Calculated properties

* Al at the coincidence interface of Cu(111) with Ru(0001), most stable site, one solute atom per 0.72 nm², matched at 13:12 surface cells, rotated by 16.1°, Ru strained by -2.7% and -2.7%: DFT (r2SCAN) (remark: an idealized interface, with no sites tried inside the Ru) shortest Al-Cu distance from the solute 2.42 Å, shortest Al-Ru distance from the solute 2.55 Å, Bader charge of the Al solute 1.82 e, Voronoi volume of the Al solute 12.4 Å³